compound	system	theory	remark	result
a-HfO2 slab with 6.7 surface OH per nm²	reaction O-H* + Mo(NtBu)2(NMe2)2 → O-Mo(NtBu)2(NMe2)* + HNMe2 (Mo(NtBu)2(NMe2)2 = bis(tert-butylimido)bis(dimethylamido)molybdenum), A = 2.39 nm² per cell	r²SCAN+rVV10	one patch of a glass that a learned potential made	transition-state Bader charge of the reacting O atom -1.33 e; transition-state Bader charge of the reacting H atom 0.59 e; transition-state Bader charge of the reacting Mo atom 2.29 e; transition-state Bader charge of the reacting N atom -1.18 e
clean TiN(100)	reaction GaMe3 → C3H8Ga* + H* (by C-H scission, on the surface's metal atoms; GaMe3 = trimethylgallium) at a full inhibitor layer of aniline (bound by aniline → C6H6N* + ½ H2; 4.5 per nm²), 1.78 nm² slab cell, gas phase at 10 Pa	transition-state theory on optB88-vdW//r²SCAN+rVV10	not checked against measurements; from a constrained structure, not a true saddle; with estimated vibrations	activation energy for reaction out of the adsorbed state from the Arrhenius equation at 250 °C 1.95 eV; lg(k/s⁻¹) for the reaction starting from the adsorbed state, 250 °C -8.8; log10 of the fraction of impinging molecules that react at 250 °C -20.8
bare W(110)	reaction SiH2(NEt2)2 → SiH(NEt2)2* + H* (SiH2(NEt2)2 = bis(diethylamino)silane) at a full inhibitor layer of butanethiol (bound by BuSH → C4H9S* + ½ H2; 6.1 per nm²), 1.48 nm² cell, gas at 10 Pa	transition-state theory on rev-vdW-DF2//r²SCAN+rVV10	not checked against measurements; from a constrained structure, not a true saddle; the inhibitors move aside, over an unknown barrier; with estimated vibrations	lg(k/s⁻¹) for the reaction starting from the adsorbed state, 250 °C -74.8
dried amorphous SiO2, with strained, exposed Si and 1.4 free OH per nm²	bis(ethylcyclopentadienyl)ruthenium adsorbed on a full inhibitor layer of (dimethylamino)trimethylsilane (bound by SiMe3(NMe2) → SiC3H9* + C2H6N*; 0.7 per nm²), 1.45 nm² cell	optB88-vdW//r²SCAN+rVV10	not checked against measurements; one patch of a glass that a learned potential made; the slab has a lower form	molecular adsorption energy (negative if bound) -1.35 eV
bare Ru(0001) surface	inhibitor layer of octylphosphonic acid (bound by OctPO3H2 → PC8H18O3* + ½ H2), A = 1.57 nm² per cell	rev-vdW-DF2//r²SCAN+rVV10	r2SCAN+rVV10 missed its lab check on layers' densities and losses	saturation coverage, until sites run out or further molecules gain over 2.0 eV less than the first 5.7 molecules per nm²